With r2SCAN+rVV10, we obtain for triclinic C$_8$H$_{28}$F$_6$N$_2$O$_4$V$_2$ [No. 2] (at a pressure of 1 GPa) a net magnetic moment μ of 0.04 Bohr magnetons per atom. With MACE-MPA-0 (machine-learned potential), we obtain for PdNi2InSb [P3m1] an elastic stiffness coefficient c$_{44}$ of 44.89 GPa, a ν (Hill average) of 0.335, a longitudinal wave speed c$_L$ in a polycrystal of 4.265 km s⁻¹, a v$_t$ (polycrystal) of 2.123 km s⁻¹ and a θ$_D$ from the mean sound velocity of 276.8 K. Calculations on cubic PtCoMnMg [No. 215] with HSE06 (remark: doubtful: it includes the strain energy of another functional's geometry) yield a formation energy per atom of -0.39 eV per atom. With r2SCAN+D4, we obtain for triclinic C$_5$H$_4$N$_2$O$_3$Se$_2$ [No. 2] a calculated bandgap energy of 2.28 eV. Calculations on cubic Ni$_7$Sb [No. 225] with PET-OMat-S (machine-learned potential) yield a B$_0$ of 178 GPa. Calculations on Nb8Co3Cu [C222] with PET-OMat-S (machine-learned potential) yield a V/N of 15.8 Å³ per atom. With LAK, we obtain for orthorhombic B$_2$Al$_3$As$_4$Sb [No. 44] (remark: doubtful) an electron effective mass m* of 0.21 m_e. With r2SCAN+D3(BJ), we obtain for triclinic C$_4$H$_{20}$Cl$_6$Ir$_2$O$_6$ [No. 2] (+1.5% uniaxial strain parallel to [100]) (remark: doubtful) a hole effective mass (harmonic mean over directions) of 7.671 m_e.